rhombohedral CaNi2P2O8 [R-3, #148]; HSE06; calculated VBM–CBM gap 5.62 eV
triclinic C9H12BrNO3S [P-1, #2]; r2SCAN+rVV10; calculated VBM–CBM gap 4.75 eV
cubic BiAuAg [F-43m, #216]; r2SCAN; calculated VBM–CBM gap 0.00 eV
orthorhombic InAg2F5 [Cmcm, #63]; HSE06; calculated VBM–CBM gap 3.00 eV
monoclinic UCs2Te3 [C2/m, #12]; HSE06; calculated VBM–CBM gap 1.80 eV
tetragonal GaNi9Fe2 [P4/mmm, #123]; r2SCAN; calculated VBM–CBM gap 0.00 eV
hexagonal TiNd3Sb5 [P6_3/mcm, #193]; r2SCAN+rVV10 (remark: 4f levels left out); calculated VBM–CBM gap 0.00 eV
tetragonal IrNb2B2 [P4/mbm, #127]; r2SCAN; calculated VBM–CBM gap 0.00 eV